Compound; System; Theory; Remark; Result
sinoite (Si2N2O); oxygen–silicon divacancy (Va_O–Va_Si), charge -3, spin 1/2, about C1 symmetry, nucleus: N with 3 Si at 1.72 to 1.76 Å, 1.76 Å from the atom with the most spin; DD-PBE0 on HSE06 geometries; -; "isotropic hyperfine parameter A_iso of ¹⁴N 30.9 MHz; nitrogen-14 anisotropic hyperfine parameter (A∥ − a)/2 4.45 MHz; CQ(¹⁴N) -2.11 MHz; site spin magnetisation (Voronoi-cell integration) 0.089 electrons"
regular O atom near the interface of amorphous Al2O3 on ZnO(11-20); 2.1 Å into the amorphous Al2O3 from interface 1, total charge +1, reaction: O-H → H on another O, sought towards the channel's middle; r2SCAN; "one path at one site in one model; the bonds that change differ from those named; not checked against measurements"; "Ea,fwd 1.55 eV; backward barrier 1.62 eV; energy difference between final and initial states, E_f − Ei -0.07 eV"
bare (100)-oriented copper surface; ordered monolayer of the sulfonic acid C12H26O3S (R-SO3H → RSO3* + ½ H2, R = dodecyl), packing density 5.26 molecules/nm², 2 per supercell; BEEF-vdW on rev-vdW-DF2 geometries; not checked against measurements; "grafting energy per molecule from the vapour onto the ungrafted surface (favourable when negative) -1.29 eV; surface work function prior to functionalisation 4.73 eV"
orthorhombic Ta3N5; carbon-for-tantalum substitution, occupying 8f with 6 N neighbours at an average 2.09 Å; r²SCAN with HSE06 band edges; this method missed its lab check; "highest stable defect charge state 3 e; lower end of the stable charge-state range -1 e"
OH-terminated amorphous Al2O3 (7.2 OH nm⁻²); "reaction C2H3O2* + H2O → AcOH + OH* at a full inhibitor layer of acetic acid (bound by AcOH + OH* → C2H3O2* + H2O; 5.4 per nm²), lateral cell area 1.11 nm², under 10 Pa of gas"; transition-state theory on HSE06-D3(BJ)//r²SCAN+rVV10; "r2SCAN+rVV10 missed its lab check on layers' densities and losses; a higher saddle may lie on the way; one patch of a glass that a learned potential made; the loss may only thin the layer; the slab has a lower form; the top comes before the co-reactant splits; with estimated vibrations"; "log10 of the site-normalised net rate (s⁻¹) at 150 °C, parallel reactions not considered -6.9; log10 of the site-normalised net rate (s⁻¹) at 250 °C, parallel reactions not considered -5.0; log10 of the site-normalised net rate (s⁻¹) at 350 °C, parallel reactions not considered -4.1; log10 of the site-normalised net rate (s⁻¹) at 450 °C, parallel reactions not considered -3.5"
(2×1)-reconstructed silicon (100) surface with one fluorine atom bonded to each dimer atom; one impact of a neutral 35 eV Ar atom, incident along the normal, on a line that passes 1.31 Å from Si 2.5 Å below the top and 0.63 Å from Si 3.9 Å below the top, slab at 0 K, depths below the host's highest atom, negative above it; r²SCAN molecular dynamics; one trajectory, not a mean; "ΔPE at 31.4 fs 2.10 eV; ΔPE at 36.7 fs 4.85 eV; ΔPE at 59.6 fs 18.33 eV; ΔPE at 69.5 fs 14.59 eV; ΔPE at 237.8 fs 16.80 eV; ΔPE at 360.8 fs 13.08 eV"
bare (-111) surface of monoclinic ZrO2; "etch step *ZrBr + HBr(g) → *ZrBr-Br + H (on 1 O) (HBr splitting its H-Br bond; once the site has reacted with 1 HBr), surface area of 1.33 nm² per cell"; r²SCAN+rVV10; "not checked against measurements; other bonds change too; the product isn't quite the equation's"; reaction energy ΔEr from the isolated reactants to the product -1.13 eV
amorphous Si3N4 with 4.3 NH2 and 4.3 NH per nm²; "surface N atom (bonded to 2 H and Si, and to Hf of the adsorbate; 0.1 Å above the adsorbate-free surface's top heavy atom) beside intact adsorbed HfCl4, coverage 0.86 per nm²"; r²SCAN ΔSCF on r²SCAN+rVV10 geometries; "its lab check passed, but had no case like this; one small patch, and a learned potential made the glass; the surface is metastable, as it has a lower form"; "nitrogen 1s ionisation energy referred to the adsorbate-free surface's vacuum level after calibration against a single measured line 403.41 eV; N 1s relative binding energy (substrate line set to zero) 2.39 eV; N 1s initial-state shift vs. the substrate line 1.73 eV; final-state term of ΔEB(N 1s) relative to the substrate peak 0.66 eV"
gaseous Re(O)Me⁻; anion of: methyloxorhenium; ωB97M-V//ωB97X-D3(BJ); a ground state's spin is unsure; spin degeneracy of the electronic ground state 4
surface reaction Me-amd(ads) + N2H4(ads) → HMe-amd(ads) + NH2NH(ads) on Ru(10-11); HMe-amd: N,N'-dimethylacetamidine, Me-amd: N,N'-dimethylacetamidinate; r²SCAN+rVV10//rev-vdW-DF2; the same calculation in rev-vdW-DF2 missed its lab check; activation energy relative to the separately adsorbed reactants 0.74 eV
Ti on In's site near the interface of amorphous Al2O3 on amorphous In3GaZn2O8; 2.3 Å into the amorphous In3GaZn2O8 from interface 1; HISS; "one site in one model; shallow levels aren't counted"; charge state stable throughout the band gap of amorphous In3GaZn2O8 1 e
O vacancy with added 2 F near the interface of SiO2 on the polar faces of 4H-SiC; depth 0.9 Å from interface 1 into amorphous SiO2, 4H-SiC Si face (0001); HSE06; one site in one model; net magnetic moment (spin only) in charge state 0 0.00 μB
free-standing wurtzite (P6_3mc) AlN(11-20) slab with 7 cation layers; zero adsorbate coverage; PBEsol in Quantum ESPRESSO on r²SCAN+rVV10 geometries; not checked against measurements; E_surf (mean of both faces) 2.48 J/m^2
RuAl(110) / TiN(111) (N-terminated) coincidence interface containing interstitial H; one impurity atom per 1.64 nm², near-coincidence match of 13:21 surface cells, in-plane rotation 11.3°, misfit accommodated by straining TiN 1.7% and -1.2%; PBEsol; "the same calculation in r2SCAN missed its lab check; an idealized interface, with no sites tried inside the TiN"; change in ideal work of separation per segregant atom, Rice-Wang thermodynamic model, segregant on the TiN fracture surface (negative if embrittling) -1.54 eV
reaction Ti(CH2)* → Ti* + CH2* on Al-terminated γ-TiAl(110); -; optB88-vdW//rev-vdW-DF2; this method puts whole depositions too far uphill; energy change of the surface reaction, each species adsorbed on its own 0.34 eV
He + Cr system (two neutral atoms in free space); spin-polarized (unrestricted), lowest state found; scalar-relativistic r²SCAN; -; "net number of unpaired electrons at 1.3 Å 6; net number of unpaired electrons at 1.4 Å 6; net number of unpaired electrons at 1.5 Å 6; net number of unpaired electrons at 1.6 Å 6; net number of unpaired electrons at 1.8 Å 6; net number of unpaired electrons at 2 Å 6"